DFT results

crystal  space group  theory  remark  magnetic moment [μB per atom]
Al3NiEr3Si2  P-62m, #189  r2SCAN  4f moments left out  0.0
Al5Pd3Ce  Cmcm, #63  r2SCAN  the magnetic order is undecided  0.1
RuK4O4  I4/m, #87  r2SCAN  -  0.0
Mn4ZnS5  I-4m2, #119  r²SCAN+rVV10  -  0.0
FeZnF5  C2/c, #15  r²SCAN+U+rVV10  -  0.0
OsCoTa  P63/mmc, #194  r2SCAN  -  0.0
Sr2MgB2O6  C2/m, #12  r²SCAN+rVV10  -  0.0
MnAgF6  P2/c, #13  r²SCAN+U  the magnetic order is undecided  0.4